Mg2Zn3O5 (Imm2), +2.4% biaxial strain in the (010) plane
functional: rigid-ion Morse (force field)
strain energy per atom: 9.103 meV per atom
average in-plane stress (σxx + σyy)/2 (tensile > 0): 5.176 GPa

ordered Sn0.75Ge0.25Te (No. 160), -3.6% [11-20] uniaxial strain
functional: DFT-PBEsol
strain energy per atom: 6.430 meV per atom
longitudinal stress in uniaxial tension (+) or compression (−): -1.813 GPa

Janus SnSSe (No. 156), (0001)-plane biaxial strain: +1%
functional: r2SCAN+D3(BJ)
strain energy per atom: 2.188 meV per atom
average in-plane stress (σxx + σyy)/2 (tensile > 0): 1.418 GPa

Nb5TaC2N4 (No. 12), (010)-plane biaxial strain: -0.8%
functional: PET-OMAD-S (machine-learned potential)
strain energy per atom: 2.063 meV per atom
average in-plane stress (σxx + σyy)/2 (tensile > 0): -3.968 GPa

TiWHf2O8 (No. 35), -3.6% [001] uniaxial strain
functional: PET-OMat-S (machine-learned potential)
strain energy per atom: 15.24 meV per atom
longitudinal stress in uniaxial tension (+) or compression (−): -11.07 GPa

Ga4P2SbAs (No. 8), (001)-plane biaxial strain: +2.4%
functional: GFN1-xTB (tight binding)
strain energy per atom: 8.876 meV per atom
average in-plane stress (σxx + σyy)/2 (tensile > 0): 2.361 GPa

GeSi3O8 (C2), +1% biaxial strain in the (001) plane, other dimensions held
functional: MACE-MPA-0 (machine-learned potential)
strain energy per atom: 0.557 meV per atom
average in-plane stress (σxx + σyy)/2 (tensile > 0): 0.566 GPa

zincblende AlP (No. 216), (110)-plane biaxial strain: -2%
functional: DFT-PBEsol
strain energy per atom: 8.987 meV per atom
average in-plane stress (σxx + σyy)/2 (tensile > 0): -3.511 GPa

Ba2ZrTiO6 (P4/mmm), -0.8% biaxial strain in the (100) plane
functional: PET-OMat-S (machine-learned potential)
strain energy per atom: 1.810 meV per atom
average in-plane stress (σxx + σyy)/2 (tensile > 0): -2.607 GPa

HfZrO4 (P-4m2), +3% biaxial strain in the (001) plane
functional: revPBE
strain energy per atom: 31.86 meV per atom
average in-plane stress (σxx + σyy)/2 (tensile > 0): 14.14 GPa

ordered Sn0.75Si0.25O2 (No. 47), +2% (010) biaxial strain, out-of-plane dimension fixed
functional: PET-OMat-S (machine-learned potential)
strain energy per atom: 13.49 meV per atom
average in-plane stress (σxx + σyy)/2 (tensile > 0): 8.910 GPa

LaYO3 (P3m1), +2.25% biaxial strain in the (10-10) plane, other dimensions held
functional: MACE-MPA-0 (machine-learned potential)
strain energy per atom: 11.16 meV per atom
average in-plane stress (σxx + σyy)/2 (tensile > 0): 4.964 GPa

ScLaBr4Cl2 (No. 6), -1.5% [001] uniaxial strain
functional: PET-OMat-S+D3(BJ) (machine-learned potential)
strain energy per atom: 1.568 meV per atom
longitudinal stress in uniaxial tension (+) or compression (−): -0.032 GPa

InAlSc8N10 (No. 10), (001)-plane biaxial strain: +3%
functional: DFT (LDA)
remark: doubtful
strain energy per atom: 28.97 meV per atom

BaCa2Ti3O9 (Cmmm), +1.5% biaxial strain in the (100) plane
functional: rigid-ion Morse (force field)
strain energy per atom: 5.699 meV per atom
average in-plane stress (σxx + σyy)/2 (tensile > 0): 5.023 GPa

GaSrLiP2 (No. 119), +2% strain along [110], no Poisson relaxation
functional: DFT-PBEsol
strain energy per atom: 2.297 meV per atom
longitudinal stress in uniaxial tension (+) or compression (−): 1.965 GPa

Sc3AlO6 (No. 146), +3% strain along [0001], no Poisson relaxation
functional: DFT-PBE
strain energy per atom: 7.563 meV per atom
longitudinal stress in uniaxial tension (+) or compression (−): 7.548 GPa

ordered CdSe0.5S0.5 (No. 31), (001)-plane biaxial strain: +0.5%
functional: Stillinger-Weber (force field)
strain energy per atom: 0.427 meV per atom
average in-plane stress (σxx + σyy)/2 (tensile > 0): 0.519 GPa

AlGa2InSb4 (No. 25), (001)-plane biaxial strain: -2.4%
functional: DFT-PBEsol
strain energy per atom: 8.855 meV per atom
average in-plane stress (σxx + σyy)/2 (tensile > 0): -1.983 GPa

AgNaSe (No. 129), (001)-plane biaxial strain: +0.75%
functional: DFT-PBE
strain energy per atom: 0.393 meV per atom
average in-plane stress (σxx + σyy)/2 (tensile > 0): 0.384 GPa

SnPb4Se5 (No. 139), (001)-plane biaxial strain: -2%
functional: PET-OMAD-S (machine-learned potential)
strain energy per atom: 9.931 meV per atom
average in-plane stress (σxx + σyy)/2 (tensile > 0): -3.010 GPa

ZnSiN2 (No. 160), +2.4% (0001) biaxial strain, out-of-plane dimension fixed
functional: PET-OMat-S+D3(BJ) (machine-learned potential)
strain energy per atom: 14.97 meV per atom
average in-plane stress (σxx + σyy)/2 (tensile > 0): 9.129 GPa

ordered InSb0.25As0.75 (No. 215), (001)-plane biaxial strain: +3%
functional: DFT-PBE
strain energy per atom: 9.952 meV per atom
average in-plane stress (σxx + σyy)/2 (tensile > 0): 1.712 GPa

Ti3SrBa2O9 (No. 35), (010)-plane biaxial strain: -1.2%
functional: DFT-PBEsol
strain energy per atom: 3.508 meV per atom
average in-plane stress (σxx + σyy)/2 (tensile > 0): -3.728 GPa

Ca2ScVO6 (I4/m), +1% biaxial strain in the (001) plane
functional: DFT-PBE
strain energy per atom: 1.770 meV per atom
average in-plane stress (σxx + σyy)/2 (tensile > 0): 2.513 GPa

GaYN2 (No. 156), (0001)-plane biaxial strain: -2.4%
functional: DFT-r2SCAN
remark: doubtful: it includes the strain energy of another functional's geometry
strain energy per atom: 12.22 meV per atom

InSbSeTe2 (No. 160), (0001)-plane biaxial strain: -4.5%
functional: PET-MAD-S 1.6+D3(BJ) (machine-learned potential)
strain energy per atom: 31.73 meV per atom
average in-plane stress (σxx + σyy)/2 (tensile > 0): -3.936 GPa

NiAg2GeO4 (No. 25), +2% (001) biaxial strain, out-of-plane dimension fixed
functional: PET-OMat-S (machine-learned potential)
remark: doubtful: it relaxed to a cell whose proportions differ from the given one's by over 8%
strain energy per atom: 9.137 meV per atom
average in-plane stress (σxx + σyy)/2 (tensile > 0): 5.831 GPa

Cd6S3SeTe2 (No. 156), (11-20)-plane biaxial strain: +1%
functional: Stillinger-Weber (force field)
strain energy per atom: 1.816 meV per atom
average in-plane stress (σxx + σyy)/2 (tensile > 0): 1.007 GPa

BiTl2SbSe4 (No. 12), +2% (010) biaxial strain, out-of-plane dimension fixed
functional: DFT-PBEsol
strain energy per atom: 6.546 meV per atom
average in-plane stress (σxx + σyy)/2 (tensile > 0): 1.811 GPa

Sn2Ge3Se2Te3 (No. 8), +3% (001) biaxial strain, out-of-plane dimension fixed
functional: DFT-PBEsol
strain energy per atom: 14.77 meV per atom
average in-plane stress (σxx + σyy)/2 (tensile > 0): 2.757 GPa

matlockite-type BaFI (No. 129), -0.75% [110] uniaxial strain
functional: PET-MAD-S 1.6 (machine-learned potential)
strain energy per atom: 0.182 meV per atom
longitudinal stress in uniaxial tension (+) or compression (−): -0.288 GPa